Crystal	Theory	Oxygen coverage [ML]
oxygen adsorbed on a single atomic layer of platinum on ruthenium (0001) after a dose of 30 langmuir of O2 at 400 kelvin	kinetic Monte Carlo on PET-MAD (a learned potential)	0.41
O on W(110) exposed to 10 L O2 at 250 K	kinetic Monte Carlo on the mean of r2SCAN and BEEF-vdW	0.74